PBEsol+D3(BJ) predicts that CsH2I(100) (Pmmn) (t_film = 10.8 Å) has a γ_surf of 0.24 J/m². HISS predicts that AgPt3(11-20) (R-3m) (t_film = 5.5 Å) (remark: doubtful: it includes the strain energy of another functional's geometry) has a γ_surf of 1.92 J/m². DFT-PBEsol gives the (11-20) surface of TiCrAlC (P-6m2) (5.8 Å film) a γ_surf of 2.71 J/m². MACE-MPA-0 (machine-learned potential) gives the (100) surface of Ti5ZnGa2 (I4/mmm) (4.0 Å film) a γ_surf of 1.50 J/m². PET-OMat-S (machine-learned potential) gives NiMgO3(001) (Pnma) (t_film = 4.9 Å) a γ_surf of 0.92 J/m². DFT-r2SCAN predicts that Ga2Pd3Mg3(001) (Cmcm) (t_film = 19.6 Å) has a γ_surf of 1.07 J/m². N12 gives LaK3F6(010) (C2/m) (t_film = 13.3 Å) (remark: doubtful: it includes the strain energy of another functional's geometry) a γ_surf of 0.21 J/m². DFT-r2SCAN predicts that Fe2ScYCGe2(010) (Cm) (t_film = 3.9 Å) has a γ_surf of 1.98 J/m².